Simulation summary

Compound & Space group & Case & Method & Result \\
\hline
ordered Sc0.5In0.5N & Cm & - & DFT-PBEsol & ΔE_f -0.93 eV/atom \\
ordered CdS0.25Se0.5Te0.25 & P3m1 & +1% (0001) biaxial strain, out-of-plane dimension fixed & DFT-r2SCAN & calculated energy band gap 0.50 eV \\